Simulation summary

| Formula | Case | Theory | Remark | Result |
|---|---|---|---|---|
| amorphous MoO3 with 4.1 OH per nm² (a model of molybdenum's native oxide), carrying the product of O-H* + MoO2(acac)2 → O-MoO2(acac)* + Hacac | reaction MoO2(acac)* + H2 → MoHO2* + Hacac, 1.46 nm² cell | ωB97M-V//r2SCAN+rVV10 | not checked against measurements; one patch of a glass that a learned potential made; the precursor's own reaction is doubtful | reaction energy from the separated reactants to the separated products 1.99 eV |
| non-crystalline SiO₂ with 4.1 surface OH groups per square nanometer | dicarbonyl(cyclopentadienyl)(ethyl)ruthenium adsorbed on a full inhibitor layer of bis(dimethylamino)dimethylsilane (bound by SiMe2(NMe2)2 + H* → SiC4H12N* + C2H7N; 2.1 per nm²), supercell area of 1.45 nm² | transition-state theory on r2SCAN+rVV10 | not checked against measurements; one patch of a glass that a learned potential made; the slab has a lower form; with estimated vibrations | Arrhenius E_a for molecular desorption at 250 °C 0.67 eV; log10 A (s⁻¹), molecular desorption, 250 °C 17.9; common logarithm of k_des in s⁻¹ for the molecularly adsorbed species leaving intact at 150 °C 10.0; common logarithm of k_des in s⁻¹ for the molecularly adsorbed species leaving intact at 250 °C 11.5; common logarithm of k_des in s⁻¹ for the molecularly adsorbed species leaving intact at 350 °C 12.5 |
| clean W(110) surface | reaction [C4H9S]* + HfCp(NMe2)3 → NMe2* + [C4H9S]Hf(C5H5)(NMe2)2 (HfCp(NMe2)3 = (cyclopentadienyl)tris(dimethylamido)hafnium) at a full inhibitor layer of butanethiol (bound by BuSH → C4H9S* + ½ H2; 6.1 per nm²), less one molecule per cell,, surface cell area 1.48 nm², p = 10 Pa | transition-state theory on optB88-vdW//r2SCAN+rVV10 | not checked against measurements; from a constrained structure, not a true saddle; the final products' energy is unknown; the reference layer relaxed to a lower form; with estimated vibrations | log₁₀ of the net reaction rate per surface site (s⁻¹) at 150 °C, side reactions ignored -94.3; log₁₀ of the net reaction rate per surface site (s⁻¹) at 250 °C, side reactions ignored -77.6; log₁₀ of the net reaction rate per surface site (s⁻¹) at 350 °C, side reactions ignored -66.3 |
| non-crystalline HfO₂ with 6.7 surface OH groups per square nanometer | reaction O-H* + HfCpCl3 → O-HfCl3* + CpH (HfCpCl3 = trichloro(cyclopentadienyl)hafnium) at a full inhibitor layer of butanethiol (bound by BuSH + OH* → C4H9S* + H2O; 3.3 per nm²), surface cell area 1.19 nm², p = 10 Pa | transition-state theory on r2SCAN+rVV10 | not checked against measurements; an unconfirmed saddle; one patch of a glass that a learned potential made; with estimated vibrations | log10 of the pre-exponential factor for the reaction from the adsorbed state in s⁻¹ at 250 °C 13.1; log10 k_fwd (k_fwd in s⁻¹, adsorbed reactant) at 250 °C -7.9 |
| hydroxylated rutile SnO₂(110) carrying 4.7 terminal OH per nm² and 4.7 bridging OH per nm² | reaction O-[C3H9Si]* + MoCl5 → O-MoCl4* + [C3H9Si]Cl at a full inhibitor layer of (dimethylamino)trimethylsilane (bound by SiMe3(NMe2) + H* → SiC3H9* + C2H7N; 2.3 per nm²), surface cell area 1.29 nm², p = 10 Pa | transition-state theory on HSE06-D3(BJ)//r2SCAN+rVV10 | not checked against measurements; from a constrained structure, not a true saddle; sensitive to the slab's thickness; the final products' energy is unknown; with estimated vibrations | log₁₀ of the net reaction rate per surface site (s⁻¹) at 250 °C, side reactions ignored -23.6; log₁₀ of the net reaction rate per surface site (s⁻¹) at 400 °C, side reactions ignored -18.5; log₁₀ of the net reaction rate per surface site (s⁻¹) at 550 °C, side reactions ignored -15.1 |
| clean TiN(100) surface | MoCl5 adsorbed on a full inhibitor layer of phenol (bound by phenol → C6H5O* + ½ H2; 5.6 per nm²), supercell area of 1.78 nm² | rev-vdW-DF2//r2SCAN+rVV10 | not checked against measurements; its electronic state is in doubt; the adsorbed precursor is ionized, so this holds only at about one per cell | ΔE_ads for the molecularly adsorbed state (negative = stable) -1.05 eV |
| hydrogen-terminated 4H-SiC(0001) surface with one H bonded to each topmost Si | tetrakis(tert-butoxo)hafnium adsorbed, supercell area of 1.56 nm² | transition-state theory on HSE06-D3(BJ)//r2SCAN+rVV10 | not checked against measurements; on the hexagonally stacked one of this polytype's two terraces | common logarithm of k_des in s⁻¹ for the molecularly adsorbed species leaving intact at 150 °C 9.1; common logarithm of k_des in s⁻¹ for the molecularly adsorbed species leaving intact at 250 °C 11.0; common logarithm of k_des in s⁻¹ for the molecularly adsorbed species leaving intact at 350 °C 12.3; common logarithm of k_des in s⁻¹ for the molecularly adsorbed species leaving intact at 450 °C 13.1 |
| clean Cu(111) surface | reaction [C4H9S]* + Ru(C6H6)(chd) → [C4H9S]Ru(C6H6)* + chd (Ru(C6H6)(chd) = (benzene)(1,3-cyclohexadiene)ruthenium) at a full inhibitor layer of butanethiol (bound by BuSH → C4H9S* + ½ H2; 6.1 per nm²), supercell area of 1.48 nm² | optB88-vdW//r2SCAN+rVV10 | not checked against measurements; from a constrained structure, not a true saddle | ΔE‡ relative to the separated reactants 7.47 eV; transition-state energy relative to the adsorbed state 8.00 eV |